DFT results

Calculations on Ni on In's site in bixbyite In2O3 (Ia-3) (charge 0, spin 1/2, on the In site with 6 O at a mean 2.18 Å, about Ci symmetry) with hybrid DFT (HSE06) yield an integrated spin density summed over all In sites of 0.01 electrons, an integrated spin density summed over all Ni sites of 1.01 electrons and an integrated spin density summed over all O sites of -0.03 electrons.